DFT results

## ScAlO3 in P21/m, +1.5% biaxial strain in the (100) plane
SCAN0 results
calculated Eg^dir: 7.889 eV

## SrNaSb in No. 216
TM results
electron band mass: 0.63 mₑ

## LaAl2SiSn in P3m1
DFT-PBEsol results
formation energy: -0.3 eV/atom

## V2NbTiN4 in No. 156
PET-OMat-S (machine-learned potential) results
C44: 82.87 GPa
Poisson's ratio (Voigt–Reuss–Hill average): 0.360

## Pt4Ti2HfP4 in No. 121
PBE0-1/3+SOC results
calculated Eg^dir: 2.761 eV

## ordered Sr0.5Ca1.5Ga in No. 99
DFT-PBEsol results
cell volume per atom: 30 Å³/atom

## Ge6STe5 in No. 12
hybrid DFT (HSE06) results
remark: doubtful: it includes the strain energy of another functional's geometry
formation energy: 0.0 eV/atom

## TiNi3Pt in Cm
DFT (r2SCAN) results
mean density of states in a window of roughly ±0.4 eV centred on EF: 1.200 states/eV per atom
highest Gamma-point phonon wavenumber of the calculated cell: 242.2 cm-1
mixing enthalpy with respect to I4/m TiNi4 and I4/m TiPt4: -50.96 meV per atom

## ZnAgMg2Ba in No. 107
DFT (r2SCAN) results
cell volume per atom: 26 Å³/atom

## SnNiO3 in No. 161
HLE16 results
remark: not the ground state; doubtful
mh* (harmonic average over directions): 6.463 mₑ

## CdS in Pmmn
hybrid DFT (HSE06) results
calculated band gap Eg: 2.2 eV
observed: CdS (P63mc): band gap 2.5 eV (298 K)

## Pb4SO3 in No. 6
r2SCAN+rVV10 results
remark: doubtful: the cell and its end members may not have kept one structure
mixing enthalpy with respect to Pbcm PbO and Pbcm PbS: 162.8 meV per atom

## Al4Zr5Y in No. 123
hybrid DFT (HSE06) results
cell volume per atom: 21 Å³/atom

## AuMo in No. 11
DFT (r2SCAN) results
softest optical mode frequency at q = 0 (negative if unstable): 64.72 cm-1

## CuSc2AsS2 in I-4m2
PET-OMAD-S (machine-learned potential) results
cell volume per atom: 22 Å³/atom

## RhIr in No. 141
DFT (r2SCAN) results
bulk resistivity at room temperature: 7 μΩ-cm

## Ta2TiCN2 in No. 164
DFT (r2SCAN) results
mass density: 11.91 g/cm³
⟨dNN⟩: 2.167 Å
length of lattice vector a: 3.094 Å
lattice constant c: 7.566 Å
average distance from the Ta site to its 6 nearest neighbors: 2.204 Å

## MoCrSi4C6 in No. 156
LAK results
mean density of states in a window of roughly ±0.4 eV centred on EF: 0.184 states/eV per atom
spin polarization P close to the Fermi level: 15.81 %
max. atomic spin moment ms: 2.295 μ_B

## Hg3BeTe3S in No. 160
SOGGA results
remark: doubtful
electron band mass: 0.05 mₑ

## CaSr3SO3 in No. 38
MS-PBEl results
formation energy: -2.5 eV/atom

## AlScLa2O6 in No. 148
hybrid DFT (HSE06) results
calculated Eg^dir: 6.055 eV

## ordered CdSe0.375Te0.625 in No. 156
DD-RSH-CAM results
calculated Eg^dir: 1.381 eV

## ZnMo4C2P in No. 187
MACE-MPA-0 (machine-learned potential) results
C44: 119.8 GPa
Poisson's ratio (Voigt–Reuss–Hill average): 0.302
longitudinal wave velocity of the polycrystalline aggregate: 6.335 km/s
isotropic aggregate VS: 3.376 km/s
elastic-constant Debye temperature TD: 482.6 K

## RhYTe in No. 216, -2.4% biaxial strain in the (111) plane, other dimensions held
PET-MAD-S 1.6 (machine-learned potential) results
strain energy per atom: 20.73 meV per atom
half-trace of the in-plane stress tensor (compression negative): -6.483 GPa

## Sn3NO4F3 in No. 146
HISS results
cell volume per atom: 18 Å³/atom

## AlZnPdRh in No. 99, at 6 GPa
DFT (r2SCAN) results
ΔV/V0: -2.997 %

## InAl3P4 in P3m1
DFT (r2SCAN) results
remark: without LO-TO splitting
highest phonon wavenumber at q = 0 (without LO–TO splitting): 462 cm-1

## ZrTaTi2Ge2 in P4mm
r2SCAN-L results
cell volume per atom: 17 Å³/atom

## Cs4CuAu2Ag in Pmm2
hybrid DFT (HSE06) results
mean density of states in a window of roughly ±0.4 eV centred on EF: 0.205 states/eV per atom
mixing enthalpy with respect to Pmm2 Cs4Au3Ag and Pmm2 Cs4Cu3Ag: -10.12 meV per atom

## VNbF6 in No. 139
BLYP results
cell volume per atom: 17 Å³/atom

## Ga4NP2Sb in No. 160
SevenNet-l3i5 (machine-learned potential) results
GH: 21.64 GPa
isotropic Young's modulus in the Voigt–Reuss–Hill (VRH) scheme: 58.80 GPa
C11: 97.92 GPa
C12: 57.77 GPa
C13: 47.71 GPa
C33: 121.8 GPa

## ScYRb2S4 in No. 10
DFT-PBEsol results
remark: doubtful
electron band mass: 0.61 mₑ